compound  symmetry  case  functional  remark  Y 3d BE shift due to initial-state effects, relative to the Y-on-Hf defect at q = -1 [eV]
ordered Hf0.5Zr0.5O2  Pc  fluorine-on-oxygen substitution neighboring an yttrium-on-hafnium substitution, polar orthorhombic phase, Hf and Zr in alternate (001) planes, charge -2, on the O site with 2 Zr at 2.04 to 2.16 Å and 1 Hf at 2.13 Å, atom: Y with 7 O at 2.15 to 2.56 Å and 1 F at 2.35 Å, part of the defect  r²SCAN ΔSCF  such values missed their lab check, which had only other elements  0.16